At the r²SCAN+rVV10 level, a single W adatom on Ag(111) under 1.5% of biaxial compression shows a nearest-neighbor Ag distance at the lowest-energy site of 2.76 Å, a height h at the preferred adsorption site, above the top atom of the clean surface of 2.15 Å, a QTAIM (Bader) charge at the minimum-energy site of 0.25 e, an absolute Hirshfeld spin moment of the adatom at its most stable site of 4.40 μ_B and an energy in the hcp hollow less that in the fcc hollow of 0.014 eV.